{"formula": "Ag₂CuSn", "sg": "Pm, #6", "xc": "DFT-PBE", "first-shell ⟨d⟩ at the Cu site [angstrom]": 2.879}